Q: What does HISS give for interstitial H in amorphous In2O3 (in cells of 150 atoms) (150-atom sample no. 2, Fermi level at the conduction band minimum, against ½H2) (remark: a learned potential made the glass; the activation energy is too high, to judge by measurements on In-Ga-Zn oxides)?
A: The combined formation (lowest) and long-range migration energy, E$_f$ + E$_b$, in the +1 charge state is -0.02 eV.